According to PBEsol, NbInF3 in Pm-3m, #221 (same cell size and shape as VInF3) (remark: doubtful: a missing or small moment may come from starting with too little spin, or none) has a R at 589 nm of 60.31 %, a n at 589 nm of 0.535, an extinction coefficient k at 589 nm of 1.743, a n at 193 nm of 1.626 and an extinction coefficient k at 193 nm of 0.617.

According to r2SCAN, Ti5TaRu6 in Cmmm, #65 has an electronic density of states near the Fermi level (within about 0.4 eV) of 0.408 states/eV per atom.

At the r2SCAN level, Ba3Be3As2PH3 in R3, #146 ((10-10) in-plane biaxial strain of +2.4%) shows a V/N of 18.8 Å3/atom.

At the HSE06 level, In3Al3P5Sb in P3m1, #156 (remark: doubtful) shows a theoretical VBM–CBM gap of 0.22 eV.

At the MS0 level, scandium(III) bromide in P6_3/m, #176 shows an effective mass of electrons of 1.53 m0.

According to r²SCAN+D3(BJ), W3S2Se2Te2 in P3m1 (-1% biaxial strain in the (0001) plane) has a strain energy of 3.285 meV per atom and an average in-plane normal stress (+ tensile, − compressive) of -2.395 GPa.

According to PBEsol, ordered SnS0.2Se0.8 in C2/m, #12 (external pressure of 6 GPa) has a V/N of 23.6 Å3/atom.

According to HSE06, HfTi3C3Si in R3m, #160 ([0001] axis strained uniaxially by +1%) has a theoretical VBM–CBM gap of 0.00 eV.

At the evGW0@r²SCAN level, Bi3GaS3Te3 in Pm, #6 shows a strong-absorption onset (α = 10 μm⁻¹) of 2.205 eV, a R at 589 nm of 41.72 %, a n at 589 nm of 4.623, an extinction coefficient k at 589 nm of 0.334, a n at 193 nm of 0.929 and an extinction coefficient k at 193 nm of 1.905.

At the PET-OMAD-S (machine-learned potential) level, Ga5Sb2AsSe3 in Pmm2, #25 shows a ΔEf of -0.32 eV atom⁻¹.

According to HSE06, Zr2VAl3 in R-3m, #166 ((0001)-layered antiferromagnetic order) has a net magnetic moment μ of 0.00 Bohr magnetons per atom.

At the r²SCAN-L level, La2MnO4 in I4/mmm, #139 shows an electronic density of states near the Fermi level (within about 0.4 eV) of 0.308 states/eV per atom, a degree of spin polarisation around EF of -50.95 % and a highest spin moment of any atom of 3.385 μ_B.

At the PBEsol level, Sr2IrCoSi2 in P-4m2, #115 shows a K0 of 40 GPa.

At the MACE-MPA-0 (machine-learned potential) level, AgMnTiS4 in Imma, #74 shows a V/N of 19.8 Å3/atom.

At the HSE06+D3(BJ) level, AsSe2 in R-3m, #166 shows an electronic density of states near the Fermi level (within about 0.2 eV) of 0.395 states/eV per atom.

At the r2SCAN level, CdHg3Zn3S7 in R3m, #160 shows a median ħω of optical transitions of 5.525 eV.

According to r2SCAN, Mg3Cd2ZnSe6 in P-4m2, #115 has a directionally averaged hole effective mass (harmonic mean) of 0.433 m0.

According to r2SCAN, NaClF6 in R-3m has a V/N of 13.8 Å3/atom.

At the PBEsol level, LiGe2P3 in Imm2, #44 shows a V/N of 20.2 Å3/atom.

According to r2SCAN, RhSnTe in P2_1/c, #14 has a V/N of 22.6 Å3/atom.

According to PBEsol, β-trigermanium tetranitride in P6_3/m, #176 ((11-20) in-plane biaxial strain of +2%) has a V/N of 12.6 Å3/atom.

At the r2SCAN level, NbWCo10 in P312 (at 1.5 GPa) shows an a-axis length of 4.392 Å, a cell parameter along the c axis of 8.268 Å, a ρ of 10.41 g/cm^3 and an average nearest-neighbor distance of 2.491 Å.

At the PET-OMat-S (machine-learned potential) level, KTlCdSnSe4 in I222, #23 (remark: without LO-TO splitting) shows a highest Γ-point phonon frequency of 227 cm^-1.

At the HSE06 level, Ag5Cu3 in P2/m, #10 shows an electronic density of states near the Fermi level (within about 0.2 eV) of 0.240 states/eV per atom.